Simulation summary

- Hf3MoW2C3N3 (P31m): DFT (r2SCAN) (remark: doubtful: it includes the strain energy of another functional's geometry) ΔE<sub>mix</sub> vs. P3m1 HfMoCN and P3m1 HfWCN -0.887 meV per atom